compound	system	theory	remark	result
gas-phase oxidative addition Ru(PhEt) + H2O → RuH(PhEt)(OH)	PhEt: ethylbenzene	r2SCAN-D4//ωB97X-D3(BJ) (ωB97X-V for some structures)	the same calculation in ωB97M-V missed its lab check on activation energies	activation enthalpy at 298 K relative to the separated reactants on the singlet surface -10.3 kJ mol⁻¹
gas-phase reaction MoCl5 + C6H5OH → Mo(OC6H5)Cl4 + HCl	second reactant: a molecular model of a phenolic hydroxyl; surface modeled: an oxidised carbon mask, or a resist	PW6B95-D3(BJ)//ωB97X-D3(BJ)	not checked against measurements	enthalpy barrier at 298 K with respect to the free reactants on the doublet potential energy surface 10.3 kJ mol⁻¹
gas-phase reaction InH2(NiPr2) → InH + HNiPr2	-	ωB97M(2)//PBE0-D3(BJ)	not checked against measurements	one-step activation enthalpy at 298 K 202.5 kJ mol⁻¹
gas-phase reaction V(OiPr)4 + H2O → V(OH)(OiPr)3 + iPrOH	-	r2SCAN-D4//PBE0-D3(BJ)	not checked against measurements; the saddle lies below the separated products; the barrier from the reactants' complex may be much higher	single-step enthalpy of the transition state relative to separated reactants at 298 K 5.2 kJ mol⁻¹
the gas-phase reaction Hf(OiPr)4 + H2S → Hf(OiPr)3(SH) + iPrOH	-	PBE0-D3(BJ)	not checked against measurements; the saddle lies below the separated products; the barrier from the reactants' complex may be much higher	single-step enthalpy of the transition state relative to separated reactants at 298 K -2.5 kJ mol⁻¹; ΔS‡ (298 K, 1 bar), one step, relative to separated reactants -180 J/(mol K)
the gas-phase reaction Sn(NMe2)4 + HF → SnF(NMe2)3 + HNMe2	-	CCSD(T)//PBE0-D3(BJ)	not checked against measurements; the reactants first form a complex; the barrier from the reactants' complex may be much higher	single-step enthalpy of the transition state relative to separated reactants at 298 K -48.4 kJ mol⁻¹
bimolecular gas-phase exchange WF6 + Al(CH3)3 → W(CH3)F5 + Al(CH3)2F	-	PBE0-D3(BJ)//ωB97X-D3(BJ)	not checked against measurements	activation enthalpy at 298 K relative to the separated reactants on the singlet surface 18.5 kJ mol⁻¹
gas-phase reaction Rh(acac)(chd) + H2 → RhH(chd) + Hacac	acac: acetylacetonato, chd: 1,3-cyclohexadiene	ωB97M-V//PBE0-D3(BJ)	not checked against measurements; the saddle lies below the separated products; oxidative addition wasn't searched	single-step enthalpy of the transition state relative to separated reactants at 298 K 107.2 kJ mol⁻¹; apparent Gibbs free energy barrier of the single step at 298 K and 1 bar, relative to infinitely separated reactants 137 kJ mol⁻¹; apparent Gibbs free energy barrier of the single step at 500 K and 1 bar, relative to infinitely separated reactants 160 kJ mol⁻¹; apparent Gibbs free energy barrier of the single step at 700 K and 1 bar, relative to infinitely separated reactants 184 kJ mol⁻¹
the gas-phase ligand exchange NbI5 + Si2H6 → NbHI4 + SiH3SiH2I	-	PW6B95-D3(BJ)//ωB97X-D3(BJ)	not checked against measurements	activation enthalpy at 298 K relative to the separated reactants on the singlet surface 40.7 kJ mol⁻¹
gas-phase reaction Zr(NMe2)3(NEtMe) → Zr(NHMe)(NMe2)3 + C2H4	-	ωB97M(2)//PBE0-D3(BJ)	not checked against measurements	one-step activation enthalpy at 298 K 274.6 kJ mol⁻¹
the gas-phase reaction CH3CH2OH + SiF(OSiH3)3 → HF + Si(OSiH3)3(OCH2CH3)	second reactant: a molecular model of a fluoride; surface modeled: silica	PBE0-D3(BJ)//ωB97X-D3(BJ)	not checked against measurements	activation enthalpy at 298 K relative to the separated reactants on the singlet surface 74.0 kJ mol⁻¹
gas-phase reaction Al(CH3CH(CH3)O)(C2H5)2 → Al(C2H5)2(CH3) + CH3CHO	-	r2SCAN-D4//PBE0-D3(BJ)	the same calculation in ωB97M-V missed its lab check on main-group barriers; the saddle lies below the separated products	ΔH‡(298 K), single step 136.5 kJ mol⁻¹
gas-phase reaction BH2(OtBu) → BH + tBuOH	-	ωB97M-V//PBE0-D3(BJ)	not checked against measurements; the saddle lies below the separated products	one-step activation enthalpy at 298 K 445.6 kJ mol⁻¹; Gibbs activation energy of the one-step reaction at 298 K and 1 bar 441 kJ mol⁻¹; Gibbs activation energy of the one-step reaction at 500 K and 1 bar 438 kJ mol⁻¹; Gibbs activation energy of the one-step reaction at 700 K and 1 bar 435 kJ mol⁻¹
gas-phase reaction ZnCl(OiPr) → ZnCl(OH) + propene	-	CCSD(T)//PBE0-D3(BJ)	not checked against measurements	one-step activation enthalpy at 298 K 252.9 kJ mol⁻¹
the gas-phase reaction La(iPr)3 → LaH(iPr)2 + propene	-	ωB97M-V//PBE0-D3(BJ)	not checked against measurements; the saddle lies below the separated products	one-step activation enthalpy at 298 K 64.4 kJ mol⁻¹; Gibbs activation energy of the one-step reaction at 298 K and 1 bar 65 kJ mol⁻¹; Gibbs activation energy of the one-step reaction at 500 K and 1 bar 65 kJ mol⁻¹; Gibbs activation energy of the one-step reaction at 700 K and 1 bar 65 kJ mol⁻¹
SnCl4 + HCOOH → Sn(HCOO)Cl3 + HCl (gas-phase protonolysis)	-	r2SCAN-D4//ωB97X-D3(BJ)	the same calculation in ωB97M-V missed its lab check on activation energies	activation enthalpy at 298 K relative to the separated reactants on the singlet surface 34.4 kJ mol⁻¹
gas-phase reaction BMe3 + HF → BMe2F + CH4	-	r2SCAN-D4//PBE0-D3(BJ)	not checked against measurements; the barrier from the reactants' complex may be much higher	single-step enthalpy of the transition state relative to separated reactants at 298 K 55.1 kJ mol⁻¹
gas-phase reaction PbH4 → PbH2 + H2	-	ωB97M-V//PBE0-D3(BJ)	not checked against measurements	one-step activation enthalpy at 298 K 174.7 kJ mol⁻¹; Gibbs activation energy of the one-step reaction at 298 K and 1 bar 168 kJ mol⁻¹; Gibbs activation energy of the one-step reaction at 500 K and 1 bar 164 kJ mol⁻¹; Gibbs activation energy of the one-step reaction at 700 K and 1 bar 160 kJ mol⁻¹
the gas-phase protolysis MoF5 + HCl → MoClF4 + HF	-	PBE0-D3(BJ)//ωB97X-D3(BJ)	the same calculation in ωB97M-V missed its lab check on activation energies	enthalpy barrier at 298 K with respect to the free reactants on the doublet potential energy surface -3.3 kJ mol⁻¹
the gas-phase reaction AlH2Br → AlBr + H2	-	ωB97M-V//PBE0-D3(BJ)	this method missed its lab check on main-group barriers; the program warned about an electronic state	ΔH‡(298 K), single step 316.0 kJ mol⁻¹
gas-phase reaction CoHBr → Co + HBr	-	PBE0-D3(BJ)	not checked against measurements; the saddle lies below the separated products	one-step activation enthalpy at 298 K 200.6 kJ mol⁻¹; activation entropy ΔS‡ at T = 298 K and p = 1 bar for a single step 2 J/(mol K)
the gas-phase reaction Rh(acac)(cod) → Rh(CH3)(cod) + CH3C(O)CHCO	acac: acetylacetonate, cod: 1,5-cyclooctadiene	ωB97M-V//PBE0-D3(BJ)	this method missed its lab check on main-group barriers; the saddle lies below the separated products; a bond opens before this saddle, over an unknown barrier	ΔH‡(298 K), single step 185.6 kJ mol⁻¹
gas-phase reaction W(OiPr)6 → W(OH)(OiPr)5 + propene	-	r2SCAN-D4//PBE0-D3(BJ)	not checked against measurements	one-step activation enthalpy at 298 K 220.4 kJ mol⁻¹
gas-phase reaction Al(OEt)3 + NH3 → Al(NH2)(OEt)2 + EtOH	-	CCSD(T)//PBE0-D3(BJ)	not checked against measurements; the saddle lies below the separated products; the reactants first form a complex; the barrier from the reactants' complex may be much higher	single-step enthalpy of the transition state relative to separated reactants at 298 K -33.4 kJ mol⁻¹